Simulation summary

| Compound | Case | Theory | Remark | Dissolution energy of N from NH$_{3}$ with formation of H$_{2}$O [eV per N] |
|---|---|---|---|---|
| T-phase (P42/nmc) HfO$_{2}$ (101) film with 6 layers of metal ions and vacuum on both sides | indexed on a 3.6 × 3.6 × 5.2 Å cell, bare, doped with 2 N for O and 1 O vacancy per 45 Å² cell, dopants in the outermost cation layer | one-shot HSE06 on r2SCAN+rVV10 orbitals and geometries | not checked against measurements; the doped film is only metastable | 2.347 |